- Ca2Pt3Sb in R-3m, rhombohedral, Ca_Sb^0 center, 24-atom supercell, elemental reference states: PBEsol formation energy 1.30 eV
- Ti2ZnAl3 in P63/mmc, hexagonal: PET-OMAD-S (machine-learned potential) (remark: without LO-TO splitting) highest zone-center phonon frequency 529 cm-1
- CrGe2F6 in P-1, triclinic, V_Cr^0 center, periodic cell with 36 atoms: HSE06 theoretical widest gap near the Fermi level 2.902 eV, theoretical gap between filled and empty levels 2.902 eV, net spin moment of the cell 10 μB, largest spin moment on one atom 3.298 μB
- CaZrP2, (11-20) slab, film thickness ~9 Å, plane indexed on the ordered lattice, Ba replacing the outermost Ca atoms: PBEsol work function 3.24 eV
- chalcopyrite ZnSnAs2 in I-42d, Nb substituting for Sn, 1 in 8: PBEsol net spin moment of the cell 0.926 μB, largest spin moment on one atom 0.511 μB
- SrNiF4, (010) film, about 7 Å thick (on the ordered crystal's own axes), with Br for the outermost F: HSE12s theoretical band gap 5.30 eV
- Zr3Nb2Sn3 in P63/mcm, hexagonal, V_Nb^0 center, periodic cell with 32 atoms: r²SCAN density of states within about 0.4 eV of the Fermi level 0.628 states/eV per atom
- Au2Cu2SnSb in I4mm, tetragonal, (1 0 0)-oriented surface, slab thickness = 4.2 Å: PBEsol theoretical band gap 0.00 eV
- Hf4CoAg in P4/mmm, tetragonal, Au_Ag center, 1-in-4 replacement: PBEsol+SOC density of states within about 0.4 eV of the Fermi level 0.734 states/eV per atom, net spin moment of the cell 1.98 μB, largest spin moment on one atom 0.641 μB, largest orbital moment on one atom, in size 0.045 μB
- Pt2AgGa2 in P4/mbm, tetragonal, Pt_Ag^0 center, 30-atom supercell, elemental reference states: PBEsol formation energy -0.06 eV
- Ta3Fe8Sn in R3m, rhombohedral: PBEsol+DMFT largest lasting moment of a d shell in the paramagnet 0.872 μB, largest instantaneous moment of a d shell 1.958 μB, mass enhancement of the quasiparticles 2.053
- FeBi2HfO6 in P21/c, (010) surface, 9.0 Å film: r²SCAN electron affinity 3.27 eV
- MnSn2 in I4/mcm, tetragonal, Y_Sn center, 1-in-16 replacement: r²SCAN density of states within about 0.4 eV of the Fermi level 0.569 states/eV per atom, spin polarisation near the Fermi level -29.85 %, net spin moment of the cell 27.71 μB, largest spin moment on one atom 3.840 μB
- Se2Te in C2, monoclinic: M06-2X (remark: doubtful) theoretical band gap 3.12 eV
- HfRuPtSi2 in I-4m2, tetragonal, (1 0 0)-oriented surface, slab thickness = 7.9 Å: HSE06 work function 4.74 eV
- Al3PAs2 in I-4m2, (100) surface, 6.0 Å film: LDA electron affinity 5.35 eV
- TiPdAl in P63/mmc: r²SCAN formation energy -0.70 eV/atom
- TaGeSb in P4/nmm, tetragonal, (1 0 0)-oriented surface, slab thickness = 11.1 Å: r²SCAN density of states within about 0.2 eV of the Fermi level 0.525 states/eV per atom
- CaZrIr2Al in I-4m2, tetragonal: MACE-MPA-0 (machine-learned potential) bulk modulus 108 GPa
- TiTaAl2C4 in C2/m, monoclinic: PBEsol formation energy -0.14 eV/atom
- Cu8GaGe2 in Immm, orthorhombic: HSE06 volume 13.2 Å³/atom
- Mo2VSe5Te in Cm, monoclinic, isolated sheet, 1-layer: rVV10 (remark: doubtful) electron affinity 5.36 eV
- Zr6AuSn in Pm-3, cubic, Sb_Sn center, 1-in-4 replacement: r²SCAN lattice constant a 5.562 Å, mean distance from the doped site to its 12 nearest neighbours 3.120 Å, change in volume per atom -0.026 %
- TlCdSbBr6 in P312, trigonal, V_Br^0 center, periodic cell with 27 atoms: LDA (remark: doubtful) theoretical widest gap near the Fermi level 1.362 eV